With r²SCAN+rVV10 on rev-vdW-DF2 geometries, we obtain for an ordered monolayer of the alkyne C8H6 (R-C≡CH → RCC* + ½ H2, R = phenyl) on clean rhodium (111) surface (3.22 molecules per nm², 1 per cell) (remark: not checked against measurements) a grafting energy per molecule from the vapour onto the ungrafted surface (favourable when negative) of -2.62 eV and a surface work function prior to functionalisation of 5.25 eV.
Calculations on the reaction O-H* + ZnEt2 → O-ZnEt* + C2H6 (first ligand exchange) on hydroxylated β-Ga$_{2}$O$_{3}$(010), with 5.8 terminal OH and 5.8 bridging OH per nm² (1.37 nm² cell) with transition-state theory on HSE06-D3(BJ)//r²SCAN+rVV10 (remark: r2SCAN+rVV10 missed its lab check on barriers) yield a log10 of the rate constant (s⁻¹) for reaction from the adsorbed state at 100 °C of 8.9, a log10 of the rate constant (s⁻¹) for reaction from the adsorbed state at 200 °C of 9.8, a log10 of the rate constant (s⁻¹) for reaction from the adsorbed state at 300 °C of 10.3 and a log10 of the rate constant (s⁻¹) for reaction from the adsorbed state at 400 °C of 10.7.
Calculations on the aqueous-phase scission of the Si-O linkage by F⁻ in the Si(CH$_{3}$)(OH)$_{2}$-OSiH$_{3}$ cluster representing a low-κ organosilicate dielectric (4 further explicit waters, etchant at 1 mol/L, associative path) with LC-ωPBE-D3(BJ)/SMD//B3LYP-D4 (remark: this method missed its lab check) yield a free energy of the pre-reaction complex with respect to the isolated reactants at 25 °C of 15.8 kJ mol⁻¹, a free energy of the Si–F bond-forming transition state TS1 relative to the isolated reactants at 25 °C of 47.9 kJ mol⁻¹, a ΔG$_{IM}$ relative to the sum of the isolated reactants (adduct intermediate, T = 25 °C) of 48.2 kJ mol⁻¹, a Gibbs energy at 25 °C of the second transition state, where the silicon–oxygen bond breaks, referenced to infinitely separated reactants of 70.8 kJ mol⁻¹ and a G$_{rel}$ of the product complex (25 °C, reference: infinitely separated reactants) of 36.5 kJ mol⁻¹.
With RPBE//rev-vdW-DF2, we obtain for cleavage of chlorine from surface-bound NiCl$_{2}$, with NiCl and Cl both staying adsorbed, on Ni$_{2}$Al$_{3}$(10-11) terminated by aluminum (remark: this method puts whole depositions too far uphill) a ΔE$_{r}$ (each adsorbed species calculated separately) of -0.29 eV.
With DD-r²SCAN + one-dimensional multiphonon theory with HSE06 coupling, we obtain for the $\mathrm{V_{Si}}$–$\mathrm{H_{i}}$ center in β-silicon nitride (net spin 1 μB at charge -2 and 0 μB at charge -3) (remark: one charge is never the lowest (negative U); from an extrapolated curve; other routes probably dominate; such values missed their lab check badly, and real capture can be far faster) a hole capture cross section by direct multiphonon emission at 300 K for the defect in charge state -3 of 2.7e-23 cm².
With r²SCAN+rVV10//rev-vdW-DF2, we obtain for SiN(CH$_{3}$)$_{2}$* on ScSi(010) (Sc/Si termination, cell with c < a < b) (remark: the same calculation in rev-vdW-DF2 missed its lab check) an E$_{f}$ (vs. CH$_{4}$(g), NH$_{3}$(g), SiH$_{4}$(g), H$_{2}$(g)) of 0.81 eV.
Calculations on the 42 Zn atoms in a-In–Ga–Zn–O with cation ratio In:Ga:Zn = 1:3:6 (defect-free, quenched sample 7) with DFT-r2SCAN (remark: not checked against measurements; a learned potential made the glass) yield a one-sigma scatter of initial-state 1s BE shifts among Zn atoms of 0.26 eV, a minimum initial-state ΔBE(Zn 1s) referenced to the average BE of -0.42 eV and a maximum initial-state Zn 1s CLS (site BE minus the atoms' mean BE) of 0.67 eV.
With RPBE//rev-vdW-DF2, we obtain for the reaction Ru(CH3)Cp(CO)2* → Ru(CH2)Cp(CO)2* + H* on Ru(0001) precovered with 10.1 O per nm² (1.59 nm² cell) (remark: the reactant is unbound in this method, so this means little) an activation energy from the adsorbed reactant of 0.44 eV.
With r²SCAN ΔSCF on r²SCAN+rVV10 geometries, we obtain for a C atom (bonded to O and 2 C, and to O of the surface) of intact adsorbed hexafluoroacetylacetone (enol) on non-crystalline HfO$_{2}$ carrying 6.7 fluorine atoms per nm² of surface (coverage 0.84 per nm²) (remark: its lab check passed, but had no case like this; one small patch, and a learned potential made the glass; the surface is metastable, as it has a lower form; a bond of the surface opens) a C 1s BE (vs. E$_{vac}$ of the adsorbate-free surface, one-point calibration to experiment) of 294.21 eV.
With HISS, we obtain for a $\mathrm{Sb_{La}}$ center in hexagonal lanthanum oxide (space group P-3m1) (net spin 0 μB at charge +2 and 1 μB at charge +1, in a metastable form at charge +1) (remark: one charge is never the lowest (negative U); one vibration describes it poorly; the host also self-traps holes; such values missed their lab check) a photoluminescence linewidth at 0 K for recombination of a valence-band hole with the defect in charge state +1 of 0.42 eV.
Calculations on AlH$_{2}$F(ads) → AlH$_{2}$(ads) + F(ads) on RuAl(110) with mixed Al/Ru termination with rev-vdW-DF2 yield a length of the breaking Al-F bond in the transition state of 2.79 Å, a ν$_{imag}$ of the transition state (magnitude, slab frozen) of 70 cm-1, a net adsorbate charge at the transition state from Bader analysis of -0.05 e and a zero-point energy correction to the forward activation energy of -0.02 eV.
Calculations on the $\mathrm{N_{As}}$–$\mathrm{O_{As}}$ center in gallium arsenide (GaAs) (charge +1, Cs symmetry) with RPBE at r²SCAN's lattice yield a d$_{min}$(N–Ga) at the defect (64-atom host supercell, 1 k-point) of 1.986 Å and an average O–Ga bond length (3 bonds of the defect O, 64-site supercell, single k-point) of 2.033 Å.